the gas-phase ligand exchange RhF6 + Si2H6 → RhHF5 + SiH3SiH2F | ωB97X-D3(BJ) | bond length r(Rh–F) (reactant 1, reacting bond): 1.81 Å | first-reactant Mayer bond order for the Rh–F bond that undergoes reaction: 0.90 | Hirshfeld charge of Rh in the first reactant: 1.05 e | length of the reacting Si–H bond in the second reactant: 1.49 Å | Mayer bond order of the reacting Si-H bond in the second reactant: 0.95 | Hirshfeld atomic charge of Si at the reaction center in reactant 2: 0.2 e
gas-phase formation of RhF5I and HF from RhF6 and HI by protonolysis | ωB97X-D3(BJ) | bond length r(Rh–F) (reactant 1, reacting bond): 1.81 Å | first-reactant Mayer bond order for the Rh–F bond that undergoes reaction: 0.90 | Hirshfeld charge of Rh in the first reactant: 1.05 e | length of the reacting H–I bond in the second reactant: 1.61 Å | Mayer bond order of the reacting H-I bond in the second reactant: 0.99
vapor-phase conversion of RhF6 and SiH2Cl2 into RhClF5 and SiH2ClF by exchange of ligands | ωB97X-D3(BJ) | bond length r(Rh–F) (reactant 1, reacting bond): 1.81 Å | first-reactant Mayer bond order for the Rh–F bond that undergoes reaction: 0.90 | Hirshfeld charge of Rh in the first reactant: 1.05 e | length of the reacting Si–Cl bond in the second reactant: 2.04 Å | Mayer bond order of the reacting Si-Cl bond in the second reactant: 1.18 | q(Si) (Hirshfeld, second reactant): 0.35 e
an intermediate of the gas-phase ligand exchange RhF6 + SiH2Cl2 → RhClF5 + SiH2ClF, quartet, whose only reacting bonds are the old Rh-F and the new Si-F, off the path | ωB97X-D3(BJ) | interatomic distance R(Rh-F) for the bond cleaved during the reaction: 2.12 Å | Rh-F MBO (bond broken on reaction): 0.27 | interatomic distance R(Si-Cl) for the bond cleaved during the reaction: 3.37 Å | Si-Cl MBO (bond broken on reaction): 0.05 | Rh-Cl bond distance (bond that forms during the reaction): 4.92 Å | Mayer bond order of the new Rh–Cl bond made by the reaction: 0.00
gaseous RhF(CO)3⁺, doublet, cation of: tricarbonylfluororhodium | ωB97X-D3(BJ) | R_Rh–F: 1.898 Å | minimum Rh–C distance between central atom and ligand: 1.974 Å | longest Rh–C distance from the central atom to a ligand: 2.024 Å | smallest angle between two Rh–C bonds at the same Rh atom: 94 degrees | maximum C-Rh-C angle: 172 degrees | minimum C-Rh-F angle: 86 degrees
gaseous RhF, name: rhodium monofluoride | ωB97X-D3(BJ) | R_Rh–F: 1.925 Å
gaseous RhF2⁺, triplet, cation of: rhodium difluoride | ωB97X-D3(BJ) | distance from central Rh to ligand F: 1.755 Å | F–Rh–F valence angle: 180 degrees
vapor-phase conversion of RhF6 and SiH2Cl2 into RhHF5 and SiHCl2F by exchange of ligands | ωB97X-D3(BJ) | bond length r(Rh–F) (reactant 1, reacting bond): 1.81 Å | first-reactant Mayer bond order for the Rh–F bond that undergoes reaction: 0.90 | Hirshfeld charge of Rh in the first reactant: 1.05 e | length of the reacting Si–H bond in the second reactant: 1.47 Å | Mayer bond order of the reacting Si-H bond in the second reactant: 0.94 | q(Si) (Hirshfeld, second reactant): 0.35 e